## α-cristobalite SiO2(101) with 4.9 single silanols per nm², reaction O-BCl2* + N2H4 → O-BCl(NHNH2)* + HCl (co-reactant's ligand exchange; following O-H* + BCl3 → O-BCl2* + HCl; the grafted B is bonded to one O of the surface), 1.63 nm² cell
rev-vdW-DF2//r2SCAN+rVV10 results
remark: r2SCAN+rVV10 missed its lab check on barriers; the saddle covers only part of the step
activation barrier (from the adsorbed state): 0.90 eV
transition-state energy (relative to the separated reactants): -0.78 eV
overall barrier (largest rise from any state to a later one, desorption included): 1.36 eV

## Ge(100)-p(2×2) with tilted dimers and no adsorbates, reaction SiH(NMe2)3 → SiH(NMe2)2* + NMe2* (dissociative adsorption), 1.28 nm² cell
rev-vdW-DF2//r2SCAN+rVV10 results
remark: r2SCAN+rVV10 missed its lab check on barriers; a higher saddle may lie on the way
activation barrier (from the adsorbed state): 0.97 eV
transition-state energy (relative to the separated reactants): -0.26 eV
reverse barrier: 0.69 eV
overall barrier (largest rise from any state to a later one): 0.97 eV